DFT results

r²SCAN+rVV10 predicts that Y2Ag (P-62m) has a calculated energy gap of 0.00 eV. rev-vdW-DF2 gives a (010)-oriented Cu2CdSiSe3Te surface (Cm) (8.2-Å-thick slab) a calculated energy gap of 1.26 eV. PBEsol predicts that a (100)-oriented TaW4 surface (I4/m) (10.7-Å-thick slab) has a calculated energy gap of 0.00 eV. r²SCAN+SOC gives SrCa2Zn2Ga2 (R-3m) a calculated energy gap of 0.00 eV. HSE06 predicts that a (10-10) film of Y3PSe2 (about 14 Å thick ({211} on the underlying cubic axes), with Sc for the outermost Y) has a calculated energy gap of 0.00 eV. PBEsol gives the (101) surface of Ag2HgBr4 (I-42m) (10.7 Å film) a calculated energy gap of 1.50 eV. HSE06 gives the (11-20) surface of KNaHg2Br6 (R-3) (14.2 Å film) a calculated energy gap of 3.64 eV. LDA predicts that the (010) surface of Ca2FeReO6 (P21/c) (8.3 Å film) (remark: doubtful) has a calculated energy gap of 0.00 eV. As measured, bulk Ca2FeReO6 (monoclinic double perovskite, P21/c) has a band gap of 0.05 eV (approximate, below 150 K, photoelectron spectroscopy). HSE06 predicts that a (110)-oriented ordered Ba0.25Sr0.75S surface (P4/mmm) (6.1-Å-thick slab) has a calculated energy gap of 3.51 eV. HSE06 predicts that a (11-20)-oriented CsAcS2 surface (R-3m) (8.9-Å-thick slab) has a calculated energy gap of 3.20 eV. HSE06 predicts that a (100)-oriented TaNi4Ga surface (C2/m) (8.5-Å-thick slab) has a calculated energy gap of 0.00 eV. WC predicts that Cu4MnNiGe2S8 (Amm2) has a calculated energy gap of 0.00 eV.